Calculated properties

DFT-PBE gives FeGe2 (Fmmm) (+2% biaxial strain in the (001) plane, other dimensions held) a magnetization M of 0.00 μB/atom.

DFT-PBE predicts that WRe$_{3}$ (Pmma) has a DOS within ~0.2 eV of E$_{F}$ of 0.850 states/eV per atom.

SCAN gives VWC2 (Pmm2) (-4.5% biaxial strain in the (001) plane) a DOS within ~0.2 eV of E$_{F}$ of 0.592 states/eV per atom and an average v$_{F}$ of 3.473 10⁵ m/s.

DFT-r2SCAN predicts that monteponite (cadmium oxide) (remark: doubtful: so small a gap may close between the k-points) has a computed energy gap of 0.04 eV. Measurements on CdO (Fm-3m) find an optical gap of 2.2 eV.